DFT results

self-trapped holes (peroxide, charge state +2) in amorphous In-Zn-O (In:Zn = 1:3), on atoms within a few Å of an O site at the top of the valence band, originally bonded to Zn at 1.93 Å, Zn at 1.96 Å, Zn at 1.97 Å, Zn at 2.01 Å, Fermi level at the conduction band minimum, against the perfect film; HSE (remark: a learned potential made the glass; not checked against measurements, and a related check on crystals missed; one site in one model); defect formation energy E^f[X^q] for q = +2 2.84 eV
SiH2I* dissociation to SiH2* + I* on the NiSi(111) surface exposing both Ni and Si; optB88-vdW//rev-vdW-DF2 (remark: the same calculation in rev-vdW-DF2 missed its lab check); E_TS − E_IS, with the adsorbed reactant as initial state 0.26 eV
low-density amorphous InGaZnO4 (4.75 g/cm³), O atom (bonded to 2 In and 1 Ga; 3.16 Å from the defect) at an O vacancy (charge +2; the missing O was bonded to 3 In and 1 Ga; nearest metals In at 2.0 Å, Ga at 2.2 Å, In at 2.4 Å, In at 2.8 Å and Zn at 3.5 Å); LAK on r2SCAN geometries (remark: such values missed their lab check; a learned potential made the glass); ¹⁷O QCC (C_Q) 4.03 MHz
TaF2(ads) → TaF(ads) + F(ads) on Si-terminated TaSi2(10-12); optB88-vdW//rev-vdW-DF2 (remark: the same calculation in rev-vdW-DF2 missed its lab check); E_TS − E_IS, with the adsorbed reactant as initial state 0.19 eV
Al3Sc intermetallic [Pm-3m], Vac_Sc defect; RPBE + dilute-defect thermodynamics (remark: the same calculation in r2SCAN missed its lab check on diffusion in compounds); Arrhenius formation energy at 300 °C at exact stoichiometry 1.08 eV; E_f^eff (300 °C, 0.2 at.% excess Al) -0.02 eV; E_f^eff (300 °C, 0.2 at.% excess Sc) 2.22 eV
reactant complex of the gas-phase abstraction WH2Cp2 + NH2 → WHCp2 + NH3, doublet state; PBE0-D3(BJ)//ωB97X-D3(BJ) (remark: not checked against measurements; strong spin-orbit coupling is left out); enthalpy relative to the separated reactants at 298 K -15.5 kJ mol⁻¹
the reaction cyclo[C(O)CH2CHCHCHCH2CH2CH]* → cyclo[C(O)CH2CHCHCHCHCH2CH]* + H* on Cu(111); r2SCAN+rVV10//rev-vdW-DF2 (remark: not checked against measurements); energy change of the surface reaction, each species adsorbed on its own 0.14 eV
zinc-blende CSi, Zn_C defect, charge state +1, 3 unpaired electrons, free-carrier scattering neglected; HSE06 (partly with r2SCAN force constants) + T-matrix and Boltzmann transport (remark: the same calculation in r2SCAN missed its lab check on dopants that give free carriers; the defect's scattering is probably a little low; leaves out scattering by the defect's spin or reorientation; may not be converged in the phonon mesh; from a small supercell, whose images affect the defect strongly); lattice thermal conductivity κ_L (300 K, 1e17 defects/cm³) 537 W/m·K; κ_L at room temperature with 1 × 10¹⁸ defects/cm³ 511 W/m·K; lattice heat conductivity for 1 × 10¹⁹ defects per cubic centimeter at room temperature 408 W/m·K; phononic thermal conductivity at room temperature with 1 × 10²⁰ defects per cubic centimeter 214 W/m·K
substitutional Mo on the Se site of freestanding single-layer Janus MoSSe (2H phase); HSE (remark: not checked against measurements); formation energy when neutral (from bcc Mo and solid Se) 4.68 eV
amorphous ZrO2/amorphous Al2O3 heterostructure, O atom (bonded to 3 Al at 1.78 to 1.97 Å; 2.4 Å from the defect's centre; 1.6 Å into the amorphous Al2O3 from the interface) at an O vacancy (charge 0; 0.3 Å into the amorphous Al2O3 from the interface) in a stack; HSE (remark: one small model of the interface); O IAO charge (ground state) -0.90 e
hydrogen-terminated silicon (110) with one Si-H bond per top-layer atom, etch step (*Si)(*SiH)2SiH + H2O(g) + H2O(g) → (*Si)(*SiH)SiH(OH) + *SiH2 + H2O(g) (H2O breaking the Si-Si chain bond, with a second H2O as the proton's relay), supercell cross-section 1.25 nm²; RPBE//r2SCAN+rVV10 (remark: r2SCAN+rVV10 missed its lab check on barriers; a lower path may exist); ΔE‡ relative to the adsorbed reactants 2.37 eV; transition-state energy minus the sum of the isolated reactant energies 2.28 eV; backward barrier from the surface-bound products 1.58 eV
clean Mo(110), ordered monolayer of the phosphonic acid C6H7O3P (R-PO(OH)2 → RPO3H* + ½ H2, R = phenyl), 4.09 molecules/nm², 2 per cell; optB88-vdW on rev-vdW-DF2 geometries (remark: not checked against measurements); per-molecule reaction energy ΔE_r (from the uncoated surface and gaseous reactant, ΔE_r < 0 favorable) -3.30 eV
gaseous NiF2; ωB97M-V//PBE0-D3(BJ); triplet → BS singlet spin-state energy ΔE 67.6 kJ mol⁻¹
transition state in the aqueous cleavage of the Si-N bond of SiH-NH at a corner of the cage Si4(NH)6, whose other corners bear H (a cluster model of silicon nitride) by H3PO4, 3 further explicit waters, etchant at 1 mol/L, direct path with no adduct; at this point: Si-O forms, Si-N breaks and 3 H transfers; ωB97M-V/SMD//B3LYP-D4; Wiberg bond order between the central Si and the leaving N 0.37; partial charge on the central Si from IAO population analysis 1.47 e; q_IAO(leaving N) -0.96 e; Wiberg index of the developing Si···O bond 0.42
rearranged form of amorphous Al2O3 with OH, after adsorbing 0.9 HCl per nm², removal of one surface atom as H2O(g), 1.11 nm² cell; r2SCAN+rVV10 (remark: not checked against measurements; a rebuilt layer, which a real surface needn't reach; an upper bound; one patch of a glass that a learned potential made); lowest removal energy found among the sites, with any ligands supplied by the surface 1.37 eV
reaction Mo(CH3NCH2)(N(CH3)2)* → Mo(N(CH3)2)* + CH3NCH2* on Mo/N-terminated β-Mo2N(001); r2SCAN+rVV10//rev-vdW-DF2 (remark: the same calculation in rev-vdW-DF2 missed its lab check; the saddle has no imaginary mode on a rigid slab); E_TS − E_IS, with the adsorbed reactant as initial state 1.31 eV
h-BN [P63/mmc], Al_i defect; DD-RSH-CAM (remark: a lower state may be missing; this method missed its lab check); transition level (3+/+) above E_v 2.39 eV; transition level (3+/+) below E_c 4.34 eV; donor level (+/0) above E_v 4.89 eV; donor ionization energy (+/0) 1.84 eV; acceptor ionization energy (0/-) 5.25 eV; acceptor level (0/-) below E_c 1.48 eV
a-InGaZnO (In:Ga:Zn = 1:4:1), O atom (bonded to 1 In and 2 Ga; 3.12 Å from the defect) at an O vacancy holding one H (charge +1; as H on metal; the missing O was bonded to 3 Ga; nearest metals Ga at 1.8 Å, Ga at 2.3 Å, Ga at 2.8 Å, Ga at 3.0 Å and Ga at 3.1 Å); r²SCAN (remark: not checked against measurements; a learned potential made the glass; without the cell's charged background, about 0.2 eV higher per unit of positive charge; with the core hole its sign may differ); initial-state O 1s core-level shift (CLS) from the mean O binding energy in the defect-free film 0.10 eV; ΔE_B(O 1s, initial state) with respect to the same site in the defect-free cell -0.19 eV
metal-ferroelectric-metal stack of (001)-oriented P4mm PbZr0.5Ti0.5O3 and Ag(001) electrodes at zero bias, 17 cation planes thick, ending in PbO, ordered alloy, fcc Ag strained to fit the film, single domain, at the interface that the polarization points away from; r2SCAN+rVV10 (remark: not checked against measurements; an interface reacted); interplanar distance from the film's interfacial cation layer to the nearest electrode plane 2.51 Å; rumpling of the electrode's first atomic plane 0.00 Å; Bader charge summed over the near half of the electrode, per interface area 2.48 e/nm²; average Bader charge of the film's outermost O atoms -1.17 e; largest outward offset of the film's O from its terminal cation layer 1.14 Å
isolated neutral Rh–Tl atom pair, lowest electronic state found, unrestricted calculation; scalar-relativistic r2SCAN (remark: spin-contaminated, so the true ground state's may differ); N↑ − N↓ at 0.5 Å separation 0.00; N↑ − N↓ at 1.1 Å separation 2; N↑ − N↓ at 2 Å separation 0.00
zinc-blende AlP, Na_Al defect; DD-RSH-CAM (remark: a charge may not be stable); double donor level (2+/+) above E_v 0.05 eV; double donor level (2+/+) below E_c 2.44 eV
gas-phase reaction MoH2Cp2 → MoH2Cp + Cp; a collision-limit estimate on ωB97M-V//PBE0-D3(BJ) with Lindemann falloff (remark: not checked against measurements; unsure, as CCSD(T) disagrees; a ground state's spin is unsure; the products need a change of spin); log10 of an upper bound on the rate constant in s⁻¹ at 300 °C, in 100 Pa of N2 -20.9
Pt(CH3)(CO)2* → Pt(CO)2* + CH3* on Si-terminated PtSi(011) (lattice parameters b < a < c); harmonic transition-state theory on r2SCAN+rVV10//rev-vdW-DF2 (remark: the same calculation in rev-vdW-DF2 missed its lab check on barriers); log10 of the forward rate constant in s⁻¹ at 200 °C 12.4; log10 of the forward rate constant in s⁻¹ at 300 °C 12.5; log10 of the forward rate constant in s⁻¹ at 400 °C 12.5; base-10 logarithm of the per-site reverse rate constant in s⁻¹ at 300 °C and unit coverages -4.7
Si0.5Ge0.5(100), with OH on each dimer's Si and H on its Ge, on alternate sides of the row, surface Si atom (bonded to O, Si and Ge, and to C of the adsorbate; 1.4 Å below the adsorbate-free surface's top heavy atom) beside reacted InMe3 (split into C2H6In (on Ge and O) and CH3 (on Si)), coverage 0.82 per nm²; r2SCAN+rVV10 (remark: one random arrangement of the alloy; other products may be lower); interatomic distance between bonded Si and O atoms 1.66 Å; bond length d(Si-Si) 2.37 Å; interatomic distance between bonded Si and Ge atoms 2.38 Å; silicon–carbon bond distance to the adsorbate 1.86 Å
isolated neutral Ni–Te atom pair, zero of energy at infinitely separated atoms, lowest electronic state obtained; scalar-relativistic Hartree-Fock (remark: not checked against measurements); potential energy of interaction with the atoms 2.2 Å apart 0.342 eV
slab model of the antipolar orthorhombic Pbca ZrO2 (011) surface (free-standing, 8 cation layers), hkl in the 10.1 × 5.3 × 5.1 Å cell setting, 6 H2O/74 Å² adsorbed on each face; r2SCAN on r2SCAN+rVV10 geometries (remark: not checked against measurements); energy with respect to the bulk monoclinic (P21/c) phase and isolated H2O at 0 K -6.2 meV per cation; parent bulk phase energy with the monoclinic (P21/c) bulk set to zero 39.8 meV per cation
reaction Ru(EtCp)(dmpd)* → Ru(cyclo[C(CHCH3)CHCHCHCH])(dmpd)* + H* on Ru(0001) precovered with 5.0 H per nm², 1.59 nm² cell, dmpd: 2,4-dimethylpentadienyl; RPBE//rev-vdW-DF2 (remark: the search may have missed a lower arrangement of the layer; the reactant is unbound in this method, so this means little); E_TS − E_IS, with the adsorbed reactant as initial state 0.69 eV
gas-phase dissociative ionization e⁻ + SnMe(NH2)2 → Sn(NH2)2 + CH3⁺ + 2 e⁻; B2GP-PLYP-D3(BJ)//ωB97X-D3(BJ) (remark: not checked against measurements); 0 K thermochemical threshold energy 10.53 eV
dehydrated a-SiO2 (strained, exposed Si sites, 1.4 free OH nm⁻²), F atom (in C2F3O2; bonded to C; one of 3 alike) of reacted CF3COOH (split into C2F3O2 (on Si) and H (on O)), adsorbate coverage of 0.69 per nm²; PBEsol ΔSCF on r2SCAN+rVV10 geometries (remark: its lab check passed, but had no case like this; one small patch, and a learned potential made the glass; the surface is metastable, as it has a lower form; other products may be lower); E_B(F 1s) (adsorbate-free surface E_vac = 0, calibrated to one experimental line) 694.10 eV
gaseous Si(CF3)4, name: tetrakis(trifluoromethyl)silane; ωB97X-D3(BJ); centre-to-ligand Si–C distance 1.926 Å; narrowest C–Si–C angle 109 °; largest ∠C–Si–C 110 °
dissociative electron ionisation of isolated Ni(NH2)2 (products: Ni(NH2), NH2⁺, 2 e⁻); B2GP-PLYP-D3(BJ)//ωB97X-D3(BJ) (remark: not checked against measurements; spin-contaminated; an electronic state is unsure); 0 K thermochemical threshold energy 14.88 eV
a-GaZnO (Ga:Zn = 1:2), O atom (bonded to 1 Ga and 3 Zn at 1.83 to 2.07 Å), melt-quench model no. 1, without defects; HSE06 on r2SCAN geometries (remark: such values missed their lab check; a learned potential made the glass); ¹⁷O QCC (C_Q) 1.65 MHz